Computed values

Ba2O6SrTe [R-3]
functional: DFT (r2SCAN)
calculated electronic band gap: 4.3 eV

Na5AgO4 [C2/m]
functional: hybrid DFT (HSE06)
calculated minimum direct band gap: 2.84 eV

AuSbTi6 [Pm-3]
functional: DFT (r2SCAN)
remark: the magnetic order is undecided
magnetization M: 0.0 μ_B/atom

Rh6Ti5V [Immm], (112) surface
functional: DFT (LDA)
E_surf: 2.7 J/m2

orthorhombic LaO3Sc
functional: DFT (r2SCAN)
hole polaron level depth (ε_pol − E_VBM): 1.13 eV
EST(h⁺): 0.338 eV

B3Ir2 [P6_3/mmc], (10-10) surface
functional: DFT (r2SCAN)
work function: 5.2 eV

alpha-quartz-type GaAsO4 [P3121]
functional: DFT (r2SCAN)
density ρ: 4.20 g cm⁻³
E_hull (compound itself excluded from the hull): -60 meV atom⁻¹
cohesive energy per atom: 4.50 eV per atom
measured: density = 4.2 g/cm³ (hexagonal, calculated from X-ray cell)

D019 Co3Pt, (20-21) surface
functional: DFT (r2SCAN)
work function: 4.8 eV

Nb3Ge2 [P4/mbm], (211) surface
functional: DFT (r2SCAN)
work function: 4.2 eV

LiSe8Zr4 [R-3m]
functional: DFT (r2SCAN)
density ρ: 5.11 g cm⁻³
E_hull (compound itself excluded from the hull): 0 meV atom⁻¹
cohesive energy per atom: 5.01 eV per atom
DOS at the Fermi level: 0.35 per eV per atom

Nb4W5 [I4/mmm], (001) surface
functional: DFT (r2SCAN)
E_surf: 3.5 J/m2

Al2Y [Cmmm]
functional: DFT (r2SCAN)
vF (rms): 5.01 10⁵ m/s
intraband plasma frequency for a-axis polarisation: 3.41 eV
ħω_p,b: 4.98 eV
c-axis plasma energy ħω_p: 3.57 eV